DFT (PBEsol) run on La2NdYPd4 (Cm) finished: mean nearest-neighbour (NN) distance of yttrium for a coordination number of 7 = 3.009 Å, mean nearest-neighbour (NN) distance of neodymium for a coordination number of 7 = 3.040 Å